| compound | symmetry | experiment | functional | electron band mass [m₀] |
|---|---|---|---|---|
| Bi₄MnFe₃O₁₂ | #1 | - | r2SCAN+U | 8.20 |
| Li₄PtTiO₆ | #5 | - | r2SCAN meta-GGA | 4.60 |
| K2TlTaTe4 | I-4 | - | r2SCAN+rVV10 | 1.10 |
| Mg2VNi3Bi3 | Cc | - | r2SCAN meta-GGA | 3.20 |
| Cs₂CuPuI₆ | #12 | - | r2SCAN+rVV10 | 18.00 |
| Tl₂NiCrF₆ | #139 | - | r2SCAN+U | 0.66 |
| SrGdAuSe₃ | #63 | - | r2SCAN+rVV10 | 0.75 |
| C₁₁H₁₂F₃NO₂ | #4 | - | r2SCAN+rVV10 | 6.10 |
| Ca₃LaAs₃ | #198 | - | r2SCAN+rVV10 | 2.00 |
| KAcCoO₄ | #11 | - | r2SCAN+U | 30.00 |
| PbTe | P63/mmc | PbTe (halite, Fm-3m): electron mass 0.21 m_e (density-of-states) | r2SCAN+rVV10 | 0.20 |
| TlAgZrF₆ | #149 | - | r2SCAN meta-GGA | 0.79 |
| Fr₂MnSe₂ | #72 | - | r2SCAN+rVV10 | 0.27 |
| Ba₂FeSbS₅ | #62 | - | r2SCAN+rVV10 | 30.00 |
| Na₆MgBr₆Cl₂ | #225 | - | r2SCAN+rVV10 | 0.35 |
| Rb₂KAt₃ | #164 | - | r2SCAN+rVV10 | 0.28 |
| C₁₈H₁₀Cl₂ | #2 | - | r2SCAN+rVV10 | 9.20 |
| CsAgNiF5 | Imma | - | r2SCAN+U | 1.10 |
| Ba₄AsTe₂Cl | #10 | - | r2SCAN+rVV10 | 0.42 |
| Li2HfSe3 | C2/m | - | r2SCAN meta-GGA | 0.56 |
| caledonite (Pb₅Cu₂(CO₃)(SO₄)₃(OH)₆) | - | - | r2SCAN+rVV10 | 19.00 |
| CsSn | #142 | - | r2SCAN meta-GGA | 0.41 |
| AgBi₄F₁₃ | #82 | - | r2SCAN meta-GGA | 3.60 |
| layered LiFeO₂ | #166 | - | r2SCAN+U | 2.20 |
| Sr₂ZrSe₄ | #55 | - | r2SCAN+rVV10 | 0.76 |
| Li3Y2BiSe6 | C2/m | - | r2SCAN meta-GGA | 0.66 |
| Na₂AgYBr₆ | #146 | - | r2SCAN+rVV10 | 0.97 |
| RbBaMoF₆ | #163 | - | r2SCAN+U | 0.56 |
| Li₂CaNbF₈ | #82 | - | r2SCAN meta-GGA | 8.60 |
| ZnAuF6 | P21/c | - | r2SCAN meta-GGA | 4.50 |
| Li₂PaSnCl₈ | #2 | - | r2SCAN+rVV10 | 41.00 |
| Cu₂InGaTe₄ | #82 | - | r2SCAN+rVV10 | 0.08 |